[HSE06] Bi2CaMgRb2 (P-4m2, tetragonal), neutral calcium-on-rubidium antisite (Ca_Rb), 24-atom simulation cell: calculated widest band gap in the vicinity of the Fermi level = 0.743 eV, calculated HOMO-LUMO energy gap ΔEHL = 0.000 eV